formula  space group  system  method  remark  length of the most stretched C–C bond at 21% shear strain [Å]  length of the most stretched C–C bond at 21.5% shear strain [Å]  length of the most stretched C–C bond at 21.9% shear strain [Å]  length of the most stretched C–C bond at 22.3% shear strain [Å]
carbon  Fd-3m  sheared along [110] on (001), cell otherwise free to relax  r²SCAN  past the first instability in r2SCAN  1.782  1.794  1.811  1.822